Simulation summary

Q: What does PET-MAD-S 1.6 (machine-learned potential) give for Hg2MgZnSe4 [Aem2]?
A: The transverse wave speed cT in a polycrystalline solid is 1.689 km s⁻¹ and the Debye temperature (elastic) is 188.4 K.